Calculated properties

| formula | space group | system | theory | remark | result |
|---|---|---|---|---|---|
| beta-Ga₂O₃(010) bearing 2.9 terminal F/nm² and 8.7 bridging F/nm² after fluorination | - | etch step HCl(g) → Cl (on 1 Ga) + H (on 1 O) (HCl splitting its H-Cl bond, starting over Ga and O), 1.37 nm² cell | rev-vdW-DF2//r²SCAN+rVV10 | not checked against measurements; the surface is metastable, as it has a lower form | activation energy from the adsorbed state 0.47 eV; E(TS) − E(separated reactants) -0.14 eV; reverse activation energy 0.41 eV |
| bare wurtzite ZnO(10-10) | - | ordered monolayer of C6H6O (R-OH → RO* + H*, R = phenyl, H* on a surface anion), 2.39 molecules per nm², 2 per cell | r²SCAN+rVV10 on rev-vdW-DF2 geometries | this kind of calculation missed its lab check; such changes were mostly too negative | work function shift ΔΦ on coating (vacuum-level step, excluding band bending) -0.53 eV |
| amorphous Ga-Zn oxide (Ga:Zn = 2:1) | - | Zn atom (bonded to 4 O; to 5 O without the defect; 2.37 Å from the defect) at an O vacancy holding one H (charge +1; as H on metal; the missing O was bonded to 2 Ga and 1 Zn; nearest metals Ga at 1.6 Å, Zn at 2.4 Å, Ga at 2.4 Å, Ga at 3.1 Å and Ga at 3.1 Å) | HSE06 on r²SCAN geometries | such values missed their lab check; a learned potential made the glass | ⁶⁷Zn C_Q 19.6 MHz |
| gas-phase oxidative addition IrCp + NH3 → IrH(NH2)Cp | - | - | PBE0-D3(BJ)//ωB97X-D3(BJ) | the same calculation in ωB97M-V missed its lab check on activation energies; strong spin-orbit coupling is left out | enthalpic barrier at 298 K from infinitely separated reactants along the singlet reaction path -83.6 kJ/mol |
| amorphous indium-zinc oxide (5:1 In:Zn) | - | In atom (bonded to 5 O; 3.39 Å from the defect) at an O vacancy holding one H (charge +1; as H on metal; the missing O was bonded to 3 In; nearest metals In at 2.0 Å, In at 2.3 Å, In at 2.3 Å, Zn at 3.0 Å and In at 3.4 Å) | r2SCAN meta-GGA | not checked against measurements; a learned potential made the glass; without the cell's charged background, about 0.2 eV higher per unit of positive charge; with the core hole its sign may differ | initial-state In 1s core-level binding energy shift relative to the In average in the defect-free film 0.30 eV; ΔE_B(In 1s, initial state) with respect to the same site in the defect-free cell 0.02 eV |
| gaseous Mg(OMe)2 | - | name: dimethoxomagnesium | binary-encounter-Bethe (BEB) theory on G0W0 levels//ωB97X-D3(BJ) | not checked against measurements | electron energy at the ionization cross section maximum 76 eV |
| amorphous indium-gallium oxide (1:5 In:Ga) | - | O vacancy holding one H (charge 0; with one electron trapped on metals) | HSE06 on r²SCAN geometries | not checked against measurements; a learned potential made the glass; such forms are almost never the stable ones; some sites may ionize in a larger cell; some sites aren't minima in HSE06; some sites have a separate and much higher structure than the next lower charge's | average overall EPR linewidth (standard deviation) from In, Ga and H hyperfine interactions for 25 sites 242.6 mT; total In, Ga and H hyperfine broadening of the ESR signal (1σ), lowest of 25 sites 74.5 mT; σ of the entire EPR pattern (In, Ga and H hfs), max of 25 sites 696.3 mT; site-to-site scatter (1σ, 25 sites) in the standard deviation of the entire EPR pattern arising from In, Ga and H hyperfine interactions 180.8 mT |
| gaseous Co(EtCp)F⁺ | - | triplet, cation of: (ethylcyclopentadienyl)fluorocobalt | ωB97X-D3(BJ) | a ground state's spin is unsure | Hirshfeld charge on Co 0.54 e; sum of Hirshfeld atomic charges over the ethylcyclopentadienyl ligand 0.73 e; Hirshfeld charge on F -0.27 e; Hirshfeld spin on Co 2.34; Hirshfeld ligand spin population, C5H4Et -0.47; Hirshfeld spin on F 0.14 |
| monoclinic hafnium(IV) oxide | P2₁/c | Ti_Hf–S_O, charge -1, spin 1/2, on the O site with 3 Hf at a mean 2.08 Å, about C1 symmetry | DD-PBE0 on HSE06 geometries | - | integrated spin density summed over all Hf sites 0.02 electrons; integrated spin density summed over all O sites 0.08 electrons; integrated spin density summed over all S sites 0.01 electrons; integrated spin density summed over all Ti sites 0.89 electrons |
| SiH₃N(CH₃)₂_ad on the NiSi(111) facet terminated by both Ni and Si and already bearing Cl adatoms at an areal density of 6.9 nm⁻² | - | 1.16 nm² cell | r²SCAN+rVV10//rev-vdW-DF2 | the same calculation in rev-vdW-DF2 missed its lab check on clean surfaces | E_ads (negative if bound) -0.82 eV |
| Ce-doped polar orthorhombic HfO₂ (Pca2₁) with Ce on 12.5% of cation sites | - | (001) film at -2% biaxial strain, one quasi-random Hf28Ce4O64 cell, uniform polarization reversal through the tetragonal structure | r²SCAN+rVV10 | - | volume per cation at the transition state 33.17 Å^3; theoretical E_g (at the transition state) 2.6 eV |
| orthorhombic dinickel silicide | Pnma | magnesium diffusing by the vacancy mechanism, on Ni's site, paired with a vacancy of Ni, axes b < a < c | r2SCAN meta-GGA | not checked against measurements; activation energies built on it missed their lab check | E_m along [100] 1.59 eV; upper bound on the migration barrier within the (001) plane 1.64 eV; upper bound on the migration barrier for three-dimensional diffusion 1.95 eV; highest transition-state energy among the impurity hops, referenced to the ground-state impurity–vacancy complex 1.40 eV |
| tetragonal germanium(IV) oxide | - | Ag_Ge defect, net spin 1 μB at charge 0 and 2 μB at charge -1 | DD-r²SCAN | - | (0/−) charge transition level above the VBM 1.79 eV; (0/−) charge transition level below the CBM 3.21 eV |
| 3C-carborundum | F4̄3m | Br_C defect, charge +1 | DFT (PBEsol) | from a small supercell, whose images affect the defect strongly | radial distance R of the 4 nearest Si atoms from Br 2.38 angstrom; stretching force constant between bromine and each of its 4 nearest silicon atoms 4.2 eV/Å² |
| β-Si3N4 | P63/m | C on N's site next to Ge on Si's site, in its lowest form at each charge | DD-r²SCAN | not checked against measurements | Ω_rel for q = +1 with E_F at the valence-band maximum 5.0 Å^3; defect relaxation volume in charge state +1 at E_F = E_CBM 7.2 Å^3; ∂E^f/∂ε_biax, (001) plane, tensile ε > 0, q = +1, E_F = VBM -329 meV/%; strain sensitivity of the defect formation energy under [100] uniaxial tensile stress, signed minimum over orientations (q = +1, Fermi level at VBM) -101 meV/%; maximum strain derivative of the defect formation energy over orientations, uniaxial tension along [100], charge state +1, Fermi level at the VBM -85 meV/% |
| reaction Si2Cl6* → 2 SiCl3* on Si-terminated CoSi2(111) precovered with 3.4 acac per nm² | - | 1.49 nm² cell, acac: acetylacetonate | harmonic transition-state theory on RPBE//rev-vdW-DF2 | the surface itself rearranges; the layer rearranges into a lower form than its reference; the layer has a lower arrangement that the search missed; counts from the reactant's rearranged layer; the top may be too high, as its layer is in a higher form than the reactant's; the barrier may be too low, as DFT didn't follow the whole path; may be too fast, as any rise to the separated fragments isn't counted; the reactant is unbound in this method, so this means little | log10(k_f/s⁻¹) at 200 °C -4.2; log10(k_f/s⁻¹) at 300 °C -1.0; log10(k_f/s⁻¹) at 400 °C 1.2 |
| hexagonal La2O3 | P-3m1 | vanadium (V, which isn't a vacancy) on La's site, charge +1, spin 1/2, about Cs symmetry, nucleus: La with 7 O at 2.36 to 2.64 Å, 4.0 Å from the atom with the most spin, mean of 2 alike | HSE06 hybrid DFT | hardly checked against measurements for such a metal; the isotropic part lacks core polarization | lanthanum-139 principal hyperfine constant closest to zero -0.86 MHz; middle eigenvalue of the ¹³⁹La hyperfine interaction tensor (ordered by absolute value) -0.96 MHz; eigenvalue of the ¹³⁹La hyperfine interaction tensor with the largest absolute value -2.06 MHz |
| H_i near the a-Al₂O₃/a-Si₃N₄ interface | - | 1.1 Å into the amorphous Si3N4 from interface 2, bonded to 1 O at charge +1, bonded to 1 Al + 1 Si at charge -1 | HSE06 hybrid DFT | one site in one model; a metastable level; this method missed its lab check | (0/-1) charge transition level above the a-Si₃N₄ VBM 1.06 eV; energy from the 0/-1 transition level up to the amorphous Si₃N₄ CBM 3.38 eV; (0/-1) charge transition level above the a-Al₂O₃ VBM 3.20 eV; energy from the 0/-1 transition level up to the amorphous Al₂O₃ CBM 2.23 eV |
| clean MgO(100) | - | ordered monolayer of the phosphonic acid C12H27O3P (R-PO(OH)2 → RPO3H* + H*, R = dodecyl, H* on a surface anion) | rev-vdW-DF2 | this kind of calculation missed its lab check; at one density or more, protons moved, so the layer isn't quite the equation's product; at one density or more, the molecules pull a cation off the surface, and may etch it | energetically most favorable coverage on a per-molecule basis (out of 3.25, 3.79 and 4.55) 4.55 molecules/nm² |
| orthorhombic Hf0.5Zr0.5O2(100) on amorphous SiO2 | - | O atom (bonded to 2 Hf at 2.12 to 2.20 Å and 2 Zr at 2.15 to 2.21 Å; 2.4 Å from the defect's centre; 5.2 Å into the orthorhombic Hf0.5Zr0.5O2 from the interface) at an O vacancy (charge -2; 5.9 Å into the orthorhombic Hf0.5Zr0.5O2 from the interface) in a stack | HSE06 ΔSCF | atoms' shifts narrowly missed their lab check; one small model of the interface; the alloy is an ordered stand-in | O 1s BE shift with respect to the mean line of pristine o-Hf₀.₅Zr₀.₅O₂ -0.05 eV |
| amorphous multicomponent oxide with In, Ga and Zn cations in a mole ratio of 2:1:2 | - | Ga atom (bonded to 4 O; 3.26 Å from the defect) at an O vacancy holding one H (charge -1; as H on metal; the missing O was bonded to 3 In and 1 Zn; nearest metals In at 1.8 Å, In at 2.2 Å, Zn at 2.2 Å, In at 2.3 Å and Zn at 3.7 Å) | r2SCAN meta-GGA | such values missed their lab check; a learned potential made the glass; it may ionize in a larger cell; metals trap two of the electrons, and in HSE06 such forms are almost never as stable as charge +1 | nuclear quadrupole coupling constant C_Q of ⁷¹Ga 12.9 MHz; quadrupole asymmetry parameter η 0.75 |
| polar Pca2₁ phase of ZrO₂ with 3.12 cat.% La and 3.12 cat.% V | - | stress-free, one quasi-random Zr30LaVO64 cell, single domain, axis 1 the long one and 3 along the polarization as counted from fluorite | r²SCAN+rVV10 | - | clamped-ion term e33^(0) 0.64 C/m²; ionic contribution to the piezoelectric coefficient e33 -2.60 C/m²; frozen-ion elastic constant C33 421 GPa |
| CCCHCHCO(a) → CCHCHCC(a) + O(a) on the Rh(100) facet | - | - | harmonic transition-state theory on RPBE//rev-vdW-DF2 | - | log10(k_f/s⁻¹) at 200 °C 0.5; log10(k_f/s⁻¹) at 300 °C 2.7; log10(k_f/s⁻¹) at 400 °C 4.3; log10 of the reverse rate constant in s⁻¹ at 300 °C, per site at unit coverages 4.4 |
| aqueous cleavage of the Ge-F bond of Ge(OH)3-F by F⁻ | - | 3 further explicit waters, etchant at 1 mol/L, associative path | ωB97M-V/SMD//B3LYP-D4 | this method missed its lab check | activation free energy at 25 °C (largest rise from the reactants or any earlier minimum) 37.0 kJ/mol; log₁₀(k_TST/s⁻¹) per bond (25 °C, [etchant] = 1 M) 6.3 |
| oxygen vacancy with incorporated nitrogen near the interface between amorphous HfO₂ and the amorphous In₂O₃ beneath it | - | 2.0 Å into the amorphous HfO2 from interface 1 | r2SCAN meta-GGA | one site in one model; shallow levels aren't counted; the passivant doesn't stay bonded at the defect; the defect moves or rebonds away from this site; includes a wider rearrangement of the stack; a more oxidized form may be more stable | stable charge state q at E_F = E_V (amorphous In₂O₃) 5 e; charge state of lowest formation energy at the conduction band minimum of amorphous In₂O₃ 4 e |
| aqueous conversion of [Hf(C8H4O4)(OH)2(H2O)3] (distorted pentagonal bipyramidal, singlet, ligand bound by 2 carboxyl O) to [Hf(C8H5O4)(OH)3(H2O)2] (octahedral, singlet, ligand bound by 1 carboxyl O, protonated at carboxyl O) | - | balanced by liquid water; ligand, in any protonation state: phthalate | LC-ωPBE-D3(BJ)/SMD//B3LYP-D4 with no outer waters | not checked against measurements | standard Gibbs energy difference (products − reactants) at 25 °C -3.4 kJ/mol |
| SiH₃SiH₂–H bond-breaking step Si₂H₆* → SiH₃SiH₂* + H* on Si-terminated Mo₃Si(110) with 3.7 N(CH₃)₂ nm⁻² preadsorbed | - | 1.35 nm² cell | harmonic transition-state theory on r²SCAN+rVV10//rev-vdW-DF2 | the same calculation in rev-vdW-DF2 missed its lab check on clean surfaces' barriers; the saddle has no imaginary mode on a rigid slab; the layer rearranges into a higher form than its reference, and a lower one may exist; the search may have missed a lower arrangement of the layer | base-10 logarithm of the reaction probability per incident gas molecule at 300 °C, if not blocked by the layer 0.0 |
| Ag/ML-WSe₂ (single adatom) at 3% biaxial tension | - | - | HSE06+D3(BJ)//r²SCAN+rVV10 | the same calculation in r2SCAN+rVV10 missed its lab check on metal adatoms | energy of adsorption from the free atom (negative for stable adsorption) -0.761 eV |
| amorphous multicomponent oxide with In, Ga and Zn cations in a mole ratio of 5:1:3 | - | O atom (bonded to 2 In and 2 Zn; 3.39 Å from the defect) at an O vacancy with one H 2.5 Å away (charge -1; as H on metal; the missing O was bonded to 3 In and 1 Zn; the metals nearest to the vacant site are In at 1.6 Å, In at 1.8 Å, Zn at 2.7 Å, In at 2.7 Å and In at 3.3 Å) | HSE06 on r²SCAN geometries | such values missed their lab check; a learned potential made the glass; metals trap two of the electrons, and in HSE06 such forms are almost never as stable as charge +1 | oxygen-17 quadrupolar coupling C_Q -1.95 MHz |
| gaseous Y(NMe2)2(OH)⁺ | - | doublet, cation of: bis(dimethylamido)(hydroxo)yttrium | ωB97X-D3(BJ) | - | maximum Hirshfeld spin population (α − β) of one N(CH₃)₂ fragment 0.95; Hirshfeld spin on the coordinated OH group 0.00 |
| breakdown of CHCH(CH)O already adsorbed on iridium (100) into CHCHO* and CH* | - | - | harmonic transition-state theory on optB88-vdW//rev-vdW-DF2 | the same calculation in rev-vdW-DF2 missed its lab check on barriers | log10(k_f/s⁻¹) at 200 °C 8.4; log10(k_f/s⁻¹) at 300 °C 9.3; log10(k_f/s⁻¹) at 400 °C 10.0; log10 of the reverse rate constant in s⁻¹ at 300 °C, per site at unit coverages -2.1 |
| abstraction RuH₂(PF₃)₄(g) + H(g) → RuH(PF₃)₄(g) + H₂(g) | - | - | transition-state theory with Eckart tunneling on ωB97M-V//ωB97X-D3(BJ) | not checked against measurements | log10 of the per-collision reaction probability at 100 °C in the high-pressure limit -2.6; log10 of the per-collision reaction probability at 200 °C in the high-pressure limit -2.4; log10 of the per-collision reaction probability at 300 °C in the high-pressure limit -2.3; log10 of the per-collision reaction probability at 400 °C in the high-pressure limit -2.2 |